Computed values

Within r²SCAN, Pt₄LaB in #191 is found to have a magnetization M of 0.00 Bohr magnetons per atom.